{"formula": "P4/nmm BiOBr(001) on P4/nmm NdSF(001)", "xc": "r2SCAN+rVV10", "interface separation energy [J m⁻²]": 0.582, "d_min (film–substrate) [Å]": 3.20, "interface dipole barrier [eV]": -0.497}
{"formula": "Fm-3m Cs2SnCl6(110) on P-62m NaO(10-10)", "xc": "r2SCAN+rVV10", "interface separation energy [J m⁻²]": 0.605, "d_min (film–substrate) [Å]": 2.51, "interface dipole barrier [eV]": 1.78}